Simulation summary

an In vacancy with added 2 H near the interface of amorphous HfO2 on amorphous In2O3, 0.8 Å into the amorphous In2O3 from interface 1 by r²SCAN (remark: one site in one model; the carrier is trapped on other atoms nearby; not checked against measurements) => binding energy of 2 H relative to free atoms (positive = bound), in charge state 0 before and after 9.15 eV